a-SiO₂ surface, F surface density 4.1 nm⁻², etch step (*O)2SiF2 + Cl2(g) → (*O)SiClF2 + *OCl (Cl2 breaking the Si-O back bond), at a site where one Si atom starts bonded to F at 1.56, F at 1.58, O at 1.60, O at 1.61 Å, 1.45 nm² cell | transition-state theory on RPBE//r2SCAN+rVV10 (remark: r2SCAN+rVV10 missed its lab check on barriers; a lower path may exist; one patch of a glass that a learned potential made; one site of one small amorphous model; the surface is metastable, as it has a lower form) | log10 of the rate of crossing the barrier in s⁻¹ (from the gas at 1 Torr, per free site, 25 °C) -43.1 | log10 of the rate of crossing the barrier in s⁻¹ (from the gas at 1 Torr, per free site, 250 °C) -23.5 | log10 of the rate of crossing the barrier in s⁻¹ (from the gas at 1 Torr, per free site, 600 °C) -13.0
hydrogen-passivated Si(100)-2×1 surface with one hydrogen atom on each dimer atom, etch step (*Si)2(*SiH)Si• + BCl3(g) → (*Si)2(*SiH)SiCl + BCl2(g) (the dangling bond taking Cl from BCl3), 1.18 nm² cell | transition-state theory on HSE06-D3(BJ)//r2SCAN+rVV10 with a ωB97M-V cluster correction (remark: r2SCAN+rVV10 missed its lab check on barriers; semilocal DFT tends to lower or remove radicals' barriers; the products lie above the transition state) | log10 of the rate of crossing the barrier in s⁻¹ (from the gas at 1 Torr, per free site, 25 °C) -11.2 | log10 of the rate of crossing the barrier in s⁻¹ (from the gas at 1 Torr, per free site, 250 °C) -5.4 | log10 of the rate of crossing the barrier in s⁻¹ (from the gas at 1 Torr, per free site, 600 °C) -2.1 | log10 of the rate constant of crossing the barrier in s⁻¹ (from the adsorbed state, 25 °C) -7.1 | log10 of the rate constant of crossing the barrier in s⁻¹ (from the adsorbed state, 250 °C) 1.6 | log10 of the rate constant of crossing the barrier in s⁻¹ (from the adsorbed state, 600 °C) 6.3